Simulation summary

According to r2SCAN, ScNiZnAl (space group F4̄3m, No. 216) has an average Bader charge of Sc of 1.45 e, an average Bader charge of Ni of -1.43 e, an average Bader charge of Zn of -0.91 e and an average Bader charge of Al of 0.89 e.
According to r2SCAN, CeCo₄B (space group P6/mmm, No. 191) has an average Bader charge of Ce of 1.36 e, an average Bader charge of Co of -0.22 e and an average Bader charge of B of -0.48 e.
At the r2SCAN level, Ti₂Pd₃Cu₃ (space group R32, No. 155) shows an average Bader charge of Ti of 1.49 e, an average Bader charge of Pd of -0.77 e and an average Bader charge of Cu of -0.23 e.
According to r²SCAN+rVV10, MgZnTe₂ (space group R3m, No. 160) has an average Bader charge of Mg of 1.60 e, an average Bader charge of Zn of 0.62 e and an average Bader charge of Te of -1.11 e.